Computed values

Formula	Symmetry	System	Functional	Remark	Theoretical band-gap energy [eV]	lab value
CuAu-type NiPt	-	(100)-layered antiferromagnetic order	RPBE	doubtful: the cell isn't fully relaxed	0.00	Pt0.5Ni0.5 (alloy, disordered fcc, Fm-3m): band gap 0 eV (a metal, no gap)
SnPbSi₆	R3m	-	optB88-vdW	-	0.00	-
SnHfO₄	Cmmm	-	LDA (VWN)	-	2.24	-
ScHO₂	P6₃/mmc	-	PBE0	-	6.22	-
MoSeTe	P6̄m2	+0.75% uniaxial deformation along [11̄00]	GW (G0W0 from PBE)	-	0.93	-
Zr2As3NS12	Pm	-	HSE06@PBE	-	1.83	-
B1 LiH	-	-	TASK	-	5.36	-
Sc₂InAlN₄	P2/m	(010)-plane biaxial strain: -3%	WC	-	1.29	-
LaAlO₃	Imma	under 9 GPa	GGA-PBE	-	3.78	LaAlO3 (amorphous) at ambient pressure: band gap 5.6 eV
Ru₂Ir	Immm	-	GGA-PBEsol	-	0.00	-
TlGeI3	R3m	-	GW (G0W0 from LDA)	-	1.47	-
P2O5	Fdd2	-	DFT-LDA	-	5.32	P2O5 (amorphous): optical gap 8.6 eV (UV absorption edge)